YWN3 (C2/c) | DFT (r2SCAN) | ratio of r2SCAN's gap to the mean electron mass: 1.48 eV/mₑ